DFT results

rhombohedral Nb4Re (No. 166); r²SCAN; volume: 17.2 Å³ per atom